DFT results

Formula  Space group  System  Method  Atomic volume [Å³/atom]
TaTiCo2  P4/mmm  -  r²SCAN  13
Sn4Si7C  No. 6  (010) in-plane biaxial strain of -2%  PET-OMAD-S (machine-learned potential)  21
Mg4CeNdSi4  I4/mmm  -  PET-OMat-S (machine-learned potential)  21
Sn3Bi2Se3Te3  No. 12  -  MACE-MPA-0 (machine-learned potential)  32